Calculated properties

formula  symmetry  case  functional  remark  result
interstitial Al in amorphous GeO2  -  charge +3, Fermi level at mid-gap, mean over cells' lowest sites  r2SCAN+rVV10 on r2SCAN geometries  not checked against measurements; a learned potential made the glass  E_sol vs. bulk Al -2.38 eV; solution energy with a gas-phase Al atom as reference -6.12 eV
Si dangling bond back-bonded to one Ge, one O and one Si near the interface of HfO2/SiO2 on Si0.75Ge0.25(001) pseudomorphically strained to Si  -  0.6 Å into the Si0.75Ge0.25 from interface 1, the upper (001) face of Si0.75Ge0.25 against SiO2, total charge 0, reaction: Si-H + NH3 → Si-NH2 + H2  HISS  one path at one site in one model; the molecule starts bonded to another atom; an end point may not be fully relaxed; not checked against measurements  IS energy vs. isolated neutral passivated site + NH3(g) -1.82 eV
zinc telluride (ZnTe)  F-43m, no. 216  (111) intrinsic stacking fault, with 10×10²⁰ free electrons per cm³  LDA on r2SCAN geometries  not checked against measurements  fault energy per unit area 17.0 mJ/m²
the reaction AlH(CH3)Br* → AlHBr* + CH3* on Al/Sc-terminated Al3Sc(111)  -  -  rev-vdW-DF2  -  length of the breaking Al-C bond in the transition state 2.65 Å; ν_imag of the transition state (magnitude, slab frozen) 173 cm⁻¹; q_Bader(ads) at the TS -1.16 e; ZPE correction to E_a,fwd -0.01 eV
BaNi2P4  I4/mmm  r2SCAN structure  r2SCAN  -  specific Sharvin conductance, (001) plane 0.356 ×10¹⁵ S/m²; specific Sharvin conductance, (100) plane 0.372 ×10¹⁵ S/m²; specific Sharvin conductance, (110) plane 0.412 ×10¹⁵ S/m²; specific Sharvin conductance, (101) plane 0.390 ×10¹⁵ S/m²; specific Sharvin conductance, (111) plane 0.408 ×10¹⁵ S/m²
zirconium silicate (ZrSiO4)  I41/amd, no. 141  Si-site Au  HSE06  -  zero-phonon line for hole capture in charge state -2 3.43 eV; reorganization energy for hole capture by the q = -2 defect 1.05 eV; mean energy of the phonons coupled to hole capture by a centre of charge -2 65 meV; classical barrier ΔE_b for non-radiative hole capture in the -2 charge state 1.34 eV; vertical emission energy for radiative hole capture by the -2 state 2.38 eV; 300 K emission peak width (FWHM) for capture of a VBM hole by the -2 charge state 0.67 eV
HfO2 (polar orthorhombic Pca2₁) doped with Ba on 3.12% of the cation sublattice and charge-balanced by vacancies on 1.56% of O sites  -  stress-free, one quasi-random Hf31BaO63 cell, uniform polarization reversal through the tetragonal structure  PBEsol  the same calculation in r2SCAN+rVV10 missed its lab check; real films switch at far lower fields  ideal coercive field from the steepest point of the switching energy profile, forward 15.1 MV/cm; backward intrinsic coercive field (maximum-slope estimate from the switching path) 9.1 MV/cm
TiN(111), with a full layer of O in the places of the next N, and H on one O in three  -  etch step *Ti + *OH + HCl(g) → *Ti-Cl + H2O(g) (HCl turning OH into H2O), 0.93 nm² cell  rev-vdW-DF2//r2SCAN+rVV10  not checked against measurements  adsorption energy before reaction (negative if bound) -0.53 eV; energy of the separated products relative to the separated reactants, at the most favourable site found 0.05 eV
HF adsorbed on hydroxylated hexagonal La2O3(0001), with 10.0 OH per nm²  -  coverage 0.83 per nm², intact  rev-vdW-DF2//r2SCAN+rVV10  not checked against measurements; one of several forms of this termination; the surface is metastable, as it has a lower form; at best metastable, as a reacted form is lower in r2SCAN+rVV10  energy of adsorption, negative when adsorption is favorable -1.01 eV
adsorbed tin cluster of 3 atoms on clean α-Al2O3(0001)  -  unreacted with the surface  r2SCAN+rVV10  this method missed its lab check  energy of the heaped or upright form less the flat-lying form 1.20 eV
aqueous cleavage of the B-O bond of [B(OH)2F-OSiH3]⁻ (a cluster model of borosilicate glass) by H3PO4  -  3 further explicit waters, etchant at 1 mol/L, dissociative path  PBE0-D3(BJ)/SMD//B3LYP-D4  this method missed its lab check; the change with temperature is unreliable  base-10 logarithm of the per-bond Eyring rate in s⁻¹ at 80 °C and an etchant concentration of 1 mol L⁻¹ 7.3; base-10 logarithm of the per-bond Eyring rate in s⁻¹ at 160 °C and an etchant concentration of 1 mol L⁻¹ 6.5
the 180° domain wall on (31-40) in wurtzite ZnO  -  an IDB* with a kink every 3½ cells, whose step moves those kinks, at -2% biaxial strain across the polar axis  HSE06 on r2SCAN+rVV10 geometries  not checked against measurements; small changes of the gap are unreliable  calculated band gap (of a single domain, on the supercell's k-mesh) 2.51 eV; calculated band gap (with the walls, on the supercell's k-mesh) 2.52 eV; valence band maximum referenced to the monodomain VBM 0.04 eV; CBM shift with respect to the single domain 0.04 eV
amorphous HfO2 with 6.7 OH per nm²  -  tricarbonyl(trimethylenemethane)ruthenium adsorbed on a full inhibitor layer of ethanol (bound by EtOH + OH* → C2H5O* + H2O; 5.9 per nm²), less one molecule per cell,, 1.19 nm² cell  optB88-vdW//r2SCAN+rVV10  not checked against measurements; one patch of a glass that a learned potential made  energy of molecular adsorption, with negative values meaning bound -0.81 eV
SiH3OH/Mo(321) adsorption system  -  -  detailed balance with unit sticking on rev-vdW-DF2  this method missed its lab check on binding energies; some starts fell apart, so it may be short-lived  log₁₀ of the desorption rate coefficient in s⁻¹ at 200 °C -7.4; log₁₀ of the desorption rate coefficient in s⁻¹ at 300 °C -3.0; log₁₀ of the desorption rate coefficient in s⁻¹ at 400 °C 0.0
orthorhombic germanium selenide  -  Ge-site Na, in the growth that favours it most, with chemical potentials relative to the elements of -2.1 eV for Na and 0 eV for Ge  r2SCAN+rVV10 with HSE06 band edges + a hydrogenic model with r2SCAN's band mass  not checked against measurements  formation energy (charge 0, Fermi level at VBM) 0.97 eV
F-doped amorphous Ga-Zn-O (one F_O, Ga:Zn = 2:1)  -  at an O site originally bonded to Ga at 1.81 Å, Ga at 1.88 Å, Zn at 1.99 Å  r2SCAN  a learned potential made the glass; not checked against measurements; one site in one model  O vacancy filling energy relative to ½F2 (q = 0 empty, q = +1 filled, E_F at the CBM, negative if exothermic) -3.97 eV; O vacancy filling energy relative to ½F2 (q = +2 empty, q = +1 filled, E_F at the CBM, negative if exothermic) -3.69 eV